According to DFT-PBEsol, the Au_Pt defect in LuPtAs (space group P6_3/mmc) (1-in-12 replacement) has a density of electronic states g(E) within roughly 0.4 eV on either side of the Fermi level of 0.265 states/eV per atom.
According to SOGGA, the Sn_P defect (8-fold site) in alpha-tungsten diphosphide (1-in-24 replacement) has a density of electronic states g(E) within roughly 0.4 eV on either side of the Fermi level of 0.336 states/eV per atom.
At the hybrid DFT (HSE06) level, Hf3RhCu2Al3 (space group P31m) shows a density of electronic states g(E) within roughly 0.4 eV on either side of the Fermi level of 0.479 states/eV per atom.
At the SCAN+rVV10 level, the W_Y defect in Ca3LaY3Te8 (space group R-3m) (1-in-6 replacement) shows a density of electronic states g(E) within roughly 0.4 eV on either side of the Fermi level of 0.357 states/eV per atom.
According to hybrid DFT (HSE06), the v_Nb⁰ defect (14-fold site) in Nb3Ru4Ga (space group R-3m) (calculated in a cell of 32 atoms) has a density of electronic states g(E) within roughly 0.4 eV on either side of the Fermi level of 0.342 states/eV per atom.
At the hybrid DFT (HSE06) level, TaV3Co2 (space group Fmm2) shows a density of electronic states g(E) within roughly 0.4 eV on either side of the Fermi level of 0.676 states/eV per atom and a mixing energy relative to Ta2Co and V2Co in the I4/mcm structure of 27.55 meV atom⁻¹.
At the optB88-vdW level, CaRuPtSi2 (space group I-4m2) shows a density of electronic states g(E) within roughly 0.4 eV on either side of the Fermi level of 0.343 states/eV per atom.
According to optPBE-vdW, BaInO3 (space group Pm-3m) has a density of electronic states g(E) within roughly 0.4 eV on either side of the Fermi level of 0.915 states/eV per atom.